First-principles data

According to r²SCAN molecular dynamics, one impact of a neutral 25 eV Xe atom on m-HfO2(-111) fluorinated to 18.3 F atoms/nm² (normal incidence at 0 K, aimed 0.1 Å off the highest Hf, the path missing an F 1.8 Å above the top by 0.54 Å and a top-level Hf by 0.10 Å, z measured downward from the host's highest atom, negative above it) (remark: one trajectory, not a mean) has a nearest-neighbor distance of the projectile at t = 1.3 fs of 3.61 angstrom, a nearest-neighbor distance of the projectile at t = 11.6 fs of 3.00 angstrom, a nearest-neighbor distance of the projectile at t = 22.3 fs of 2.39 angstrom, a nearest-neighbor distance of the projectile at t = 33.2 fs of 1.99 angstrom, a nearest-neighbor distance of the projectile at t = 47.1 fs of 2.23 angstrom and a nearest-neighbor distance of the projectile at t = 63.7 fs of 2.36 angstrom.
According to r²SCAN molecular dynamics, one impact of a neutral 25 eV He atom on clean (100)-oriented tungsten surface (normal incidence, impact parameters 0.93 Å to top-layer W and 1.44 Å to W at depth 1.5 Å, slab at 0 K, depth measured from the topmost host atom, positive inward) (remark: one trajectory, not a mean) has a nearest-neighbor distance of the projectile at t = 0.4 fs of 3.50 angstrom, a nearest-neighbor distance of the projectile at t = 2.2 fs of 2.88 angstrom, a nearest-neighbor distance of the projectile at t = 4.1 fs of 2.27 angstrom, a nearest-neighbor distance of the projectile at t = 6 fs of 1.70 angstrom, a nearest-neighbor distance of the projectile at t = 8 fs of 1.24 angstrom and a nearest-neighbor distance of the projectile at t = 10.4 fs of 1.34 angstrom.
According to r²SCAN molecular dynamics, one impact of a neutral 75 eV Ar atom on (100)-oriented Si slab with a 2×1 reconstruction and every dimer atom singly terminated by Cl (impinging along the normal, 0.1 Å off the middle of the widest gap between top atoms, lateral distances 1.90 Å to Si sitting 1.2 Å below the top and 0.15 Å to Si sitting 2.5 Å below the top, 0 K slab, depths referenced to the host's top atom (positive below, negative above)) (remark: one trajectory, not a mean) has a nearest-neighbor distance of the projectile at t = 21.3 fs of 2.72 angstrom, a nearest-neighbor distance of the projectile at t = 24.7 fs of 2.32 angstrom, a nearest-neighbor distance of the projectile at t = 33.9 fs of 1.27 angstrom, a nearest-neighbor distance of the projectile at t = 44.3 fs of 2.39 angstrom, a nearest-neighbor distance of the projectile at t = 187.4 fs of 2.71 angstrom and a nearest-neighbor distance of the projectile at t = 355.4 fs of 3.06 angstrom.
At the r²SCAN molecular dynamics level, one impact of a neutral 50 eV Ar atom on α-quartz SiO2(0001) with 9.7 geminal silanols per nm² plus 5.6 HF per nm² (along the surface normal, aiming point 0.1 Å from the uppermost Si atom, trajectory missing O 3.1 Å above the top by 0.63 Å and H 2.6 Å above the top by 0.63 Å, 0 K slab, depth d > 0 below the host's highest atom, d < 0 above it) (remark: one trajectory, not a mean) shows a nearest-neighbor distance of the projectile at t = 25.7 fs of 1.95 angstrom, a nearest-neighbor distance of the projectile at t = 33.1 fs of 2.00 angstrom, a nearest-neighbor distance of the projectile at t = 48.7 fs of 1.99 angstrom, a nearest-neighbor distance of the projectile at t = 99 fs of 2.89 angstrom, a nearest-neighbor distance of the projectile at t = 202.9 fs of 2.52 angstrom and a nearest-neighbor distance of the projectile at t = 243.6 fs of 3.69 angstrom.
At the r²SCAN molecular dynamics level, one impact of a neutral 15 eV Ar atom on bare (10-10)-oriented GaN surface (normal incidence, on a line 1.79 Å from N at the top and 1.80 Å from Ga 0.3 Å below the top, slab at 0 K, depth measured down from the highest host atom, negative above it) (remark: one trajectory, not a mean) shows a nearest-neighbor distance of the projectile at t = 1.3 fs of 3.66 angstrom, a nearest-neighbor distance of the projectile at t = 8.9 fs of 3.11 angstrom, a nearest-neighbor distance of the projectile at t = 16.5 fs of 2.62 angstrom, a nearest-neighbor distance of the projectile at t = 24.2 fs of 2.26 angstrom, a nearest-neighbor distance of the projectile at t = 34.2 fs of 1.95 angstrom and a nearest-neighbor distance of the projectile at t = 38.1 fs of 1.88 angstrom.
According to r²SCAN molecular dynamics, one impact of a neutral 35 eV Ar atom on rearranged form of amorphous Al2O3 with F (incident along the normal, aimed at a point 0.1 Å from the highest Al atom, on a line that passes 0.84 Å from F 1.3 Å above the top and 0.10 Å from Al at the top, slab at 0 K, depths below the host's highest atom, negative above it) (remark: one trajectory, not a mean; a learned potential made the glass) has a nearest-neighbor distance of the projectile at t = 31.2 fs of 1.67 angstrom, a nearest-neighbor distance of the projectile at t = 46.4 fs of 2.30 angstrom, a nearest-neighbor distance of the projectile at t = 66.8 fs of 2.33 angstrom, a nearest-neighbor distance of the projectile at t = 93.5 fs of 2.54 angstrom, a nearest-neighbor distance of the projectile at t = 118.8 fs of 3.21 angstrom and a nearest-neighbor distance of the projectile at t = 142.5 fs of 3.58 angstrom.
According to r²SCAN molecular dynamics, one impact of a neutral 50 eV Ar atom on unsupported monolayer h-BN (incident at 75° from the normal, on a line that passes 1.75 Å from N at the top and 1.78 Å from B at the top, slab at 0 K, depths below the host's highest atom, negative above it) (remark: one trajectory, not a mean) has a nearest-neighbor distance of the projectile at t = 26 fs of 2.53 angstrom, a nearest-neighbor distance of the projectile at t = 30.2 fs of 2.29 angstrom, a nearest-neighbor distance of the projectile at t = 40.4 fs of 2.09 angstrom, a nearest-neighbor distance of the projectile at t = 47.3 fs of 2.22 angstrom, a nearest-neighbor distance of the projectile at t = 69.3 fs of 2.43 angstrom and a nearest-neighbor distance of the projectile at t = 87 fs of 2.83 angstrom.
At the r²SCAN molecular dynamics level, one impact of a neutral 50 eV Ar atom on freestanding graphene (incident axis tilted 55° from the surface normal, two top-layer C atoms 1.92 and 1.27 Å off axis, slab T = 0 K, depth from the top host atom (+ below, − above)) (remark: one trajectory, not a mean) shows a nearest-neighbor distance of the projectile at t = 26.5 fs of 1.75 angstrom, a nearest-neighbor distance of the projectile at t = 27.4 fs of 1.69 angstrom, a nearest-neighbor distance of the projectile at t = 36.5 fs of 1.85 angstrom, a nearest-neighbor distance of the projectile at t = 54.1 fs of 2.16 angstrom, a nearest-neighbor distance of the projectile at t = 72.1 fs of 3.08 angstrom and a nearest-neighbor distance of the projectile at t = 84.1 fs of 3.68 angstrom.